Simulation summary

1. ErPt3 [Pm-3m]: r2SCAN rms displacement along one axis at 0 K (Er) 0.030 Å, rms displacement along one axis at 0 K (Pt) 0.029 Å